Calculated properties

[PBEsol] RuRh2Pt [I-4m2]: average DOS within approximately ±0.2 eV of the Fermi level = 1.180 states/eV per atom, average Fermi velocity = 4.482 10⁵ m/s
[r2SCAN] Al6 As1 P5 [P-4m2], -0.8% [001] uniaxial strain: average transverse strain = 0.264 %